When an Al_B center in rhombohedral Sr2Pt6BSb (R-3m) (sublattice concentration 1/4) is calculated with PBEsol, the substitution energy is 1.22 eV.